DFT results

- amorphous Si–Mg–O (23.7 at.% Si, 14.5 at.% Mg and 61.8 at.% O): r2SCAN (remark: a learned potential made the glass) static dielectric constant 5.736